DFT results

We ran r²SCAN+rVV10 on C10H15NO (P21) and found that its elastic constant (C46) is -2.8 GPa.
When monoclinic copper vanadium bromide Cu$_{2}$VBr$_{6}$ (C2/c) is calculated with r²SCAN+U+rVV10, the magnetisation is 0.049 T and the spin polarisation at Fermi level is 100 %.
We ran r²SCAN on tetragonal Th$_{5}$Ge$_{4}$As (I4/m) and found that its states at the Fermi level is 0.32 per eV per atom.
We ran r²SCAN on orthorhombic W-Pt compound WPt (Pmma) and found that its mean Bader charge (W) is 0.86 e and its mean Bader charge (Pt) is -0.86 e.
We ran r²SCAN on tetragonal barium praseodymium zinc sulfide BaPr$_{2}$ZnS$_{5}$ (I4/mcm) and found that its quadrupole coupling size (Zn) is 8.59 MHz and its highest NQR line (Zn) is 2.58 MHz.
We ran r²SCAN on Ba4Nb2WO12 (R3m) and found that its electrons per atom (filled shells, O 2p) is 5.0 and its band centre from the valence band top (filled shells, O 2p) is -1.89 eV.
When trigonal cesium lithium neptunium bromide CsLiNpBr$_{6}$ (P$\bar{3}$1c) is calculated with r²SCAN+rVV10 shifted to the HSE06 gap, the refractive index at 589 nm (across c) is 1.78 and the refractive index at 589 nm (along c) is 1.76.
We ran r²SCAN on rhombohedral rubidium protactinium uranium oxide Rb$_{2}$PaU$_{3}$O$_{12}$ (R$\bar{3}$m) and found that its mean Bader charge (Rb) is 0.94 e, its mean Bader charge (Pa) is 3.01 e, its mean Bader charge (U) is 2.98 e and its mean Bader charge (O) is -1.15 e.
We ran r²SCAN on Sm5Si3C (P63/mcm) and found that its permittivity at 633 nm (ε1) is 7.4 and its permittivity at 633 nm (ε2) is 16.
We ran r²SCAN on NbPt5Zn (P4/mmm) and found that its energy of formation is -0.59 eV per atom.
We ran r²SCAN shifted to the HSE06 gap on trigonal rubidium gallium oxide Rb$_{2}$Ga$_{4}$O$_{7}$ (P$\bar{3}$1m) and found that its refractive index at long wavelengths is 1.84, its electronic permittivity is 3.39, its refractive index at 589 nm is 1.87, its birefringence at long wavelengths is 0.030, its birefringence at 589 nm is 0.031 and its Abbe number is 45.
We ran r²SCAN+rVV10 on monoclinic platinum plutonium bromide PtPuBr$_{6}$ (C2/m) and found that its electron mass (at 8° from [10−1]) is 1.9 m_e, its electron mass (at 8° from [101]) is 20 m_e and its electron mass (along b) is 36 m_e.